First-principles data

Calculations on a neutral Ir-site vacancy in Nb8Ir in No. 69 (36-site supercell, μ_Nb at the Nb-rich limit) with HSE (remark: doubtful: it includes the strain energy of another functional's geometry) yield a formation energy of 3.5 eV.